triclinic CuNbI$_{6}$ [No. 1] was studied in r2SCAN+rVV10, where its mean atomic volume equals 35.0 Å^3/atom.
Experimentally, CdSiAs2 (chalcopyrite, I-42d) has a density of 5.117 g/cm³ (X-ray). CdSiAs2 [Pna21] was studied in r2SCAN+rVV10, where its crystallographic density D$_{x}$ equals 5.08 g cm⁻³, its ΔE vs. competing phases equals -44 meV per atom and its atomization energy per atom equals 3.25 eV atom⁻¹.
tetragonal Li$_{8}$Cu$_{2}$O$_{5}$ [No. 87] was studied in r2SCAN, where its calculated energy band gap equals 2.31 eV.
orthorhombic FeIrCl$_{6}$ [No. 43] was studied in r2SCAN+U+rVV10, where its crystallographic density D$_{x}$ equals 4.26 g cm⁻³.
Within PBE, cubic UB$_{6}$ [No. 221] is found to have a magnetic moment per atom of 0.00 μB per atom.
hexagonal manganese arsenide was studied in r2SCAN, where its absolute spin polarisation at the Fermi level equals 8 % and its energy of the lowest non-ferromagnetic order relative to the ferromagnetic state equals 71 meV per magnetic atom.
Within r2SCAN, orthorhombic LiGaF$_{4}$ [No. 20] is found to have a mean atomic volume of 11.6 Å^3/atom.
Within r2SCAN, rhombohedral Pd$_{5}$Ag$_{2}$CdSn$_{2}$ [No. 166] is found to have a mean atomic volume of 16.9 Å^3/atom.
tetragonal Ti$_{2}$MoB$_{2}$ [No. 127] was studied in r2SCAN, where its crystallographic density D$_{x}$ equals 6.19 g cm⁻³, its ΔE vs. competing phases equals 21 meV per atom, its atomization energy per atom equals 6.19 eV atom⁻¹ and its electronic density of states at the Fermi level N(E$_{F}$) equals 0.47 per eV per atom.
Within r2SCAN, orthorhombic Ni$_{3}$In$_{2}$ [No. 62] is found to have a mean atomic volume of 14.9 Å^3/atom.
LiIrF4 [P21/c] was studied in r2SCAN+rVV10, where its magnetic moment per atom equals 0.00 μB per atom.
Eu4Ti3O10 [I4/mmm] was studied in r2SCAN (remark: the magnetic order is undecided), where its magnetic moment per atom equals 1.64 μB per atom.